DFT results

Compound & Space group & Functional & Result \\
\hline
triclinic VNbCa$_{2}$O$_{6}$ & P$\bar{1}$ & r2SCAN+U & Nb NQCC (absolute value) 23.7 MHz; highest-frequency Nb NQR line 3.93 MHz; electric field gradient V$_{zz}$ at V -8.43 ×10²¹ V/m²; V quadrupolar asymmetry parameter η$_{Q}$ 0.07; V NQCC (absolute value) 10.6 MHz; highest-frequency V NQR line 2.27 MHz \\
orthorhombic Ni$_{3}$Dy$_{2}$B$_{6}$ & Cmmm & r2SCAN meta-GGA & imaginary dielectric function ε$_{2}$ (interband only) at 0.5 eV 51; imaginary dielectric function ε$_{2}$ (interband only) at 0.75 eV 35; imaginary dielectric function ε$_{2}$ (interband only) at 1 eV 37; imaginary dielectric function ε$_{2}$ (interband only) at 1.25 eV 35; imaginary dielectric function ε$_{2}$ (interband only) at 1.5 eV 29; imaginary dielectric function ε$_{2}$ (interband only) at 2 eV 17 \\